Simulation summary

With PBE, we obtain for Bi on the Zr site (Bi_{Zr}) in cubic BaO3Zr [Pm-3m] (1 in 8) (remark: doubtful) a total spin moment ms of the cell of 0.407 μB and a largest on-site spin moment of 0.080 μB.